Calculated properties

C3Si7 [Imm2, orthorhombic] / PET-OMAD-S (machine-learned potential) / volume: 13.5 Å³ per atom
Si2N2O(1 1 0) slab [Cmc21, orthorhombic], film thickness 9.4 Å / GGA-PBEsol / mean NN distance: 1.655 Å / extent of the slab's atomic coordinates along the surface normal: 7.818 Å / shortest nearest-neighbor distance: 1.607 Å
Hf2SnS6 [C2/m] / SevenNet-0+D3(BJ) (machine-learned potential) / G_H: 22.34 GPa / Young's modulus E in the Hill approximation: 56.77 GPa / Poisson's ratio (Hill): 0.271
Co4Pt3Cu5 [Pmm2, orthorhombic] / GGA-PBE / electronic density of states near the Fermi level (within about 0.4 eV): 0.955 states/eV per atom / spin polarisation in the vicinity of the Fermi level: -53.95 % / maximum spin magnetic moment on a single atom: 1.829 Bohr magnetons
Li2Si [R-3m] / GGA-PBE / electronic density of states near the Fermi level (within about 0.4 eV): 0.183 states/eV per atom
TaNbBr5Cl3 [P1, triclinic] / PBE+D3(BJ) / formation energy from the elements: -1.22 eV per atom
SnSb2Te4 [R-3m], sheet, 2 layers / LDA / IP: 4.84 eV
Sc4InN5 [R-3m, rhombohedral], substitutional O impurity at the N site (site 3 of 3), 1-in-15 replacement / LDA / calculated width of the largest electronic gap close to E_F: 0.440 eV / calculated energy separation between the highest filled and lowest empty states: 0.000 eV
KIn2Ga2(1 0 0) slab [I4/mmm, tetragonal], film thickness 6.9 Å / r²SCAN / vacuum work function: 3.62 eV
In2GaAlAs4(0 1 0) slab [Cm, monoclinic], film thickness 8.4 Å / MS2 / conduction band minimum below the vacuum level: 3.90 eV
Ge2Se3S [P1, triclinic] / MACE-MPA-0 (machine-learned potential) / volume: 30.7 Å³ per atom
RuBr3 [P63/mcm, hexagonal], neutral Ru self-interstitial, +1.2% biaxial (0001) strain, 24-atom supercell, Br-rich conditions / PW91 (remark: doubtful: it includes the strain energy of another functional's geometry) / formation energy: 4.07 eV